Simulation summary

Within DFT (r2SCAN), Y4Ga2Sn5 (space group P2/m) is found to have a plasma frequency of 3.41 eV, a rms Fermi velocity of 6.64 ×10⁵ m/s, a resistivity times mean free path of 30.5 ×10⁻¹⁶ Ω m², a lowest plasma frequency of 2.57 eV, a highest plasma frequency of 4.27 eV and a resistivity times mean free path along best axis of 21.7 ×10⁻¹⁶ Ω m².